## Ti₂NiZn intermetallic (space group #123)
r2SCAN meta-GGA results
L*: 75
a* (CIELAB colour): 0.00
CIE 1976 b* coordinate: 2
colour coordinate C* (CIELAB): 2

## La₂Ag₆Al₃ intermetallic (space group #189)
r2SCAN meta-GGA results
L*: 82
a* (CIELAB colour): 5
CIE 1976 b* coordinate: 5
colour coordinate C* (CIELAB): 7

## Zr₂ZnGe (zirconium zinc germanide) (space group #11)
r2SCAN meta-GGA results
L*: 72
a* (CIELAB colour): 1
CIE 1976 b* coordinate: 1
colour coordinate C* (CIELAB): 2

## YRh₃Cu₂ intermetallic (space group #191)
r2SCAN meta-GGA results
L*: 86
a* (CIELAB colour): -1
CIE 1976 b* coordinate: 5
colour coordinate C* (CIELAB): 5

## SrY₄S₆ (strontium yttrium sulfide) (space group #63)
r2SCAN meta-GGA results
L*: 45
a* (CIELAB colour): 16
CIE 1976 b* coordinate: 3
colour coordinate C* (CIELAB): 17

## TiNi₉As₂ (titanium nickel arsenide) (space group #123)
r2SCAN meta-GGA results
L*: 81
a* (CIELAB colour): 3
CIE 1976 b* coordinate: 3
colour coordinate C* (CIELAB): 4

## Zr₁₀RhSb₅ (zirconium rhodium antimonide) (space group #97)
r2SCAN meta-GGA results
L*: 73
a* (CIELAB colour): 4
CIE 1976 b* coordinate: 5
colour coordinate C* (CIELAB): 7

## MgPd2Au2 (space group C2/m)
r2SCAN meta-GGA results
L*: 80
a* (CIELAB colour): 0.00
CIE 1976 b* coordinate: 5
colour coordinate C* (CIELAB): 5

## Ca₂Ag₃ZnAl₄ intermetallic (space group #115)
r2SCAN meta-GGA results
L*: 85
a* (CIELAB colour): -6
CIE 1976 b* coordinate: 12
colour coordinate C* (CIELAB): 13

## Sc₄Pt₅Ag intermetallic (space group #123)
r2SCAN meta-GGA results
L*: 72
a* (CIELAB colour): 1
CIE 1976 b* coordinate: 5
colour coordinate C* (CIELAB): 5

## Ca₃Pd₂Ge₃ (calcium palladium germanide) (space group #63)
r2SCAN meta-GGA results
L*: 72
a* (CIELAB colour): 2
CIE 1976 b* coordinate: -4
colour coordinate C* (CIELAB): 5

## SrRhPdGe₂ (strontium rhodium palladium germanide) (space group #119)
r2SCAN meta-GGA results
L*: 71
a* (CIELAB colour): 8
CIE 1976 b* coordinate: 4
colour coordinate C* (CIELAB): 9

## MgRh₂Sn₄ intermetallic (space group #166)
r2SCAN meta-GGA results
L*: 74
a* (CIELAB colour): 8
CIE 1976 b* coordinate: -1
colour coordinate C* (CIELAB): 8

## Sc2IO6 (space group P42/mnm)
r2SCAN meta-GGA results
L*: 49
a* (CIELAB colour): -1
CIE 1976 b* coordinate: -9
colour coordinate C* (CIELAB): 9

## Li2CdPb (space group Fm-3m)
r2SCAN meta-GGA results
L*: 92
a* (CIELAB colour): -1
CIE 1976 b* coordinate: 0.00
colour coordinate C* (CIELAB): 1

## MnNi5 (space group P-62m)
r2SCAN meta-GGA results
L*: 83
a* (CIELAB colour): 3
CIE 1976 b* coordinate: 6
colour coordinate C* (CIELAB): 7

## Sr₂PtCu intermetallic (space group #11)
r2SCAN meta-GGA results
L*: 74
a* (CIELAB colour): 2
CIE 1976 b* coordinate: 6
colour coordinate C* (CIELAB): 7

## TbNiSb2 (space group P4/nmm)
r2SCAN meta-GGA results
L*: 72
a* (CIELAB colour): 5
CIE 1976 b* coordinate: -9
colour coordinate C* (CIELAB): 10

## Mg₃Au₁₂Ga intermetallic (space group #123)
r2SCAN meta-GGA results
L*: 83
a* (CIELAB colour): 5
CIE 1976 b* coordinate: 7
colour coordinate C* (CIELAB): 8

## YHfPt₄Si₂ (yttrium hafnium platinum silicide) (space group #38)
r2SCAN meta-GGA results
L*: 75
a* (CIELAB colour): -2
CIE 1976 b* coordinate: -1
colour coordinate C* (CIELAB): 2

## Al₂Cu₂Ni₂TiZr (space group #115)
r2SCAN meta-GGA results
L*: 72
a* (CIELAB colour): -1
CIE 1976 b* coordinate: -1
colour coordinate C* (CIELAB): 2

## Rh₂CuSb (rhodium copper antimonide) (space group #225)
r2SCAN meta-GGA results
L*: 74
a* (CIELAB colour): 6
CIE 1976 b* coordinate: 10
colour coordinate C* (CIELAB): 11

## TaMo₂Si₆ (tantalum molybdenum silicide) (space group #21)
r2SCAN meta-GGA results
L*: 77
a* (CIELAB colour): 0.00
CIE 1976 b* coordinate: 0.00
colour coordinate C* (CIELAB): 1

## RhPdSn (space group P63/mmc)
r2SCAN meta-GGA results
L*: 76
a* (CIELAB colour): 0.00
CIE 1976 b* coordinate: 4
colour coordinate C* (CIELAB): 4